1. gaseous GaCl2(OH2), name: aquadichlorogallium: ωB97M-V without VV10//ωB97X-D3(BJ) permanent dipole moment 3.22 D